Simulation summary

[r2SCAN+D3(BJ)] TaZr₃Se₈, neutral Zr vacancy (VZr) (site 2 of 2) in a sheet, supercell size: 36 atoms: work function = 5.94 eV
[DFT (PBEsol)] CoRuHfSc(110) (P4mm, no. 99), 4.5 Å slab: work function = 3.98 eV
[DFT (r2SCAN)] argutite (germania), W on the Ge site (WGe), substitution level 1/16 (remark: doubtful): largest spin moment on one atom = 0.990 μB
[PET-OMat-S (machine-learned potential)] TaSiC₂ (Cm, no. 8), Ge on the Si site (GeSi) (site 1 of 2), substitution level 1/12: substitution energy = 1.42 eV